Computed values

Crystal, Space group, Functional, Calculated band gap [eV]
SrCaAuAl, "Amm2, No. 38", DFT-r2SCAN, 0.00
Hf2ZnGa, "Fm-3m, No. 225", DFT-HSE06, 0.00